First-principles data

Task: estimate the r2SCAN with a full core hole result for an O atom (of a hydroxyl; neighbours In at 2.19 Å (which has 6 O), In at 2.20 Å (6 O), Zn at 2.27 Å (4 O); H at 0.981 Å; 0.98 Å from the defect) at interstitial H (charge +1; as a hydroxyl; nearest metals In at 2.6 Å, In at 2.6 Å, Zn at 2.8 Å, Ga at 3.0 Å and Ga at 3.0 Å) in low-density a-InGaZnO4 (ρ = 5.53 g/cm³) (remark: such values missed their lab check; a learned potential made the glass).
Answer: defect-induced shift of the same atom's O K-edge onset 2.28 eV and O K-edge NEXAFS centroid shift referenced to the same atom without the defect 0.71 eV